Calculated properties

Ba$_{4}$HfZrTi$_{2}$O$_{12}$ (Amm2), +2% biaxial strain parallel to (100)
functional: PBEsol
theoretical lowest direct band-gap energy E$_{dir}$: 2.292 eV

IrVO4 (P-421m)
functional: r2SCAN
theoretical lowest direct band-gap energy E$_{dir}$: 0.309 eV

PbHg$_{2}$ZnTe$_{4}$ (Pmm2), +1% biaxial strain parallel to (001)
functional: HSE06
theoretical lowest direct band-gap energy E$_{dir}$: 1.232 eV

NbRuSb (F$\bar{4}$3m), using the NbCoSb cell parameters
functional: r2SCAN
theoretical lowest direct band-gap energy E$_{dir}$: 1.682 eV